{"compound": "quartz (SiO₂)", "space_group": "P3₂21, no. 154", "system": "phosphorus at the silicon position adjacent to germanium at the silicon position (P_{Si}–Ge_{Si}), charge 0, spin 1/2, about C1 symmetry, nucleus: O with 1 Si at 1.61 Å and 1 Ge at 1.83 Å, 1.83 Å from the atom with the most spin", "method": "PBEsol on HSE06 geometries", "remark": "this charge is never the stable one", "isotropic ¹⁷O hyperfine coupling a [MHz]": -85.3, "axial ¹⁷O hyperfine coupling b (A∥ = a + 2b) [MHz]": -29.7, "net spin on the atom (in its Voronoi cell) [electrons]": 0.180}